Calculated properties

4H-SiC (space group P63mc), Ir on Si's site, on the 2b site with 4 C neighbours at a mean 1.89 Å by r2SCAN with HSE06 band edges -> most positive stable charge 1 e
GeSi3 (space group P-4m2), interstitial Fe, an ordered alloy by DD-RSH-CAM (remark: a lower state may be missing; a charge may not be stable; a further charge may be stable; this method missed its lab check) -> most positive stable charge 2 e
B3 AlAs, substitutional Ge impurity at the Al site by DD-RSH-CAM (remark: a lower state may be missing; a further charge may be stable; this method missed its lab check) -> most positive stable charge 1 e
ZB AsGa, Ta at an interstitial site by DD-RSH-CAM (remark: a lower state may be missing; this method missed its lab check) -> most positive stable charge 2 e, q_min (lowest stable charge state) 0.00 e
cubic Y2O3 (space group Ia-3), P on O's site by r2SCAN with HSE06 band edges (remark: a further charge may be stable; this method missed its lab check) -> most positive stable charge 5 e, q_min (lowest stable charge state) -1 e
orthorhombic N5Ta3, substitutional Ti impurity at the Ta site, substitutional on Wyckoff letter c (multiplicity 4), nitrogen coordination number 6, mean neighbour distance 2.08 Å by r2SCAN with HSE06 band edges (remark: this method missed its lab check) -> most positive stable charge 3 e, q_min (lowest stable charge state) -1 e
β-N4Si3, Ag at an interstitial site by DD-RSH-CAM (remark: a lower state may be missing; a further charge may be stable; this method missed its lab check) -> most positive stable charge 1 e, q_min (lowest stable charge state) -3 e
rutile O2Ti, substitutional Sb impurity at the Ti site by HSE06 hybrid DFT (remark: a further charge may be stable; this method missed its lab check) -> most positive stable charge 1 e, q_min (lowest stable charge state) 0.00 e